Experiment gives TaSi2 (hexagonal, P6222) a formation enthalpy of -119.3 kJ/mol. We ran hybrid DFT (HSE06) on TaSi2 (tantalum disilicide) in P4/nmm (remark: doubtful: it includes the strain energy of another functional's geometry) and found that its enthalpy of formation is -0.40 eV atom⁻¹.